According to one-shot HSE06 on r²SCAN+rVV10 orbitals and geometries, a vacuum-separated ZrO₂ (101) slab containing 8 cation planes and constructed from the non-centrosymmetric orthorhombic structure (space group Pca2_1) (c-axis polarization, per 37 Å² cell: 2 extra F⁻ on the positive side, 2 F in place of O on the negative side) (remark: not checked against measurements; the k-mesh can miss a band edge) has an electron affinity from the bulk CBM at the positive polar surface of 2.81 eV and an E_vac − E_CBM(bulk) at the negative polar face of 1.04 eV.
According to one-shot HSE06 on r²SCAN+rVV10 orbitals and geometries, a free-standing (111) slab of monoclinic (P21/c) Hf₀.₅Zr₀.₅O₂ with 5 cation layers (interleaved Hf and Zr planes, top and bottom surfaces each with 2 H₂O adsorbed per 49 Å² cell) (remark: not checked against measurements; sensitive to the arrangement of H; the k-mesh can miss a band edge) has an electron affinity (E_vac − bulk E_C), higher-E_vac face of 2.16 eV and an electron affinity χ of the lower-E_vac face, referenced to the bulk conduction band minimum of 2.12 eV.
According to HSE06 on r²SCAN+rVV10 geometries, a vacuum-separated HfO₂ (001) slab containing 3 cation planes and constructed from the non-centrosymmetric orthorhombic structure (space group Pca2_1) (polar axis along c, clean surfaces) (remark: not checked against measurements; it may have no barrier to the lower form; only metastable; the k-mesh can miss a band edge) has an electron affinity from the bulk CBM at the positive polar surface of 0.84 eV and an E_vac − E_CBM(bulk) at the negative polar face of 3.64 eV.
At the one-shot HSE06 on r²SCAN+rVV10 orbitals and geometries level, a freestanding rutile-type SnO₂ (P42/mnm) nanosheet with (101) faces and a thickness of 6 cation layers (1 O replaced by NH on each surface per 27 Å² cell) (remark: not checked against measurements; sensitive to the arrangement of H; a one-shot gap may be too wide; the k-mesh can miss a band edge) shows an electron affinity measured from the bulk E_C to the mean of the two surface vacuum levels of 4.81 eV.
At the one-shot HSE06 on r²SCAN+rVV10 orbitals and geometries level, the 2-cation-layer CeO₂(100) slab (fluorite, Fm-3m) in vacuum (no adsorbates) (remark: not checked against measurements; it may have no barrier to the lower form; one-shot gaps come out too wide in this compound; only metastable; the k-mesh can miss a band edge) shows an electron affinity (E_vac − bulk E_C), higher-E_vac face of 2.77 eV and an electron affinity χ of the lower-E_vac face, referenced to the bulk conduction band minimum of 2.73 eV.
At the r²SCAN+rVV10 level, a free-standing (110) film of 10 cation layers cut from anatase (I41/amd) TiO2 (bare) (remark: not checked against measurements; the k-mesh can miss a band edge) shows an electron affinity measured from the bulk E_C to the mean of the two surface vacuum levels of 4.74 eV.